DFT results

Calculations on V<sub>4</sub>Zn (#139) with r²SCAN yield a perceptual lightness L* of 79, an a* of 0.00, a CIELAB b* of 4 and a metric chroma C*<sub>ab</sub> of 4.

Calculations on SrLaMg2 (Fm-3m) with r²SCAN yield a 5d-projected electron count per La site in the occupied bands of 3.0, an occupied La 5d band center relative to the Fermi level of -1.06 eV, a 4f-projected electron count per La site in the occupied bands of 0.1 and an occupied La 4f band center relative to the Fermi level of -0.48 eV.